Simulation summary

formula  system  method  remark  initial-state O 1s binding-energy shift (relative to its element's mean in the defect-free film) [eV]  initial-state O 1s binding-energy shift (relative to the same atom without the defect) [eV]
amorphous InGaZnO4 of low density (5.24 g/cm³)  O atom (bonded to 3 In and 1 Zn; to 2 In and 2 Zn without the defect; 2.54 Å from the defect) at an O vacancy holding one H (charge -1; as H on metal; the missing O was bonded to 2 In and 1 Zn; nearest metals In at 1.6 Å, In at 1.8 Å, Zn at 2.2 Å, Zn at 2.6 Å and In at 3.4 Å)  r2SCAN  not checked against measurements; a learned potential made the glass; metals trap two of the electrons, and in HSE06 such forms are almost never as stable as charge +1; without the cell's charged background, about 0.2 eV higher per unit of positive charge; with the core hole its sign may differ  0.01  0.31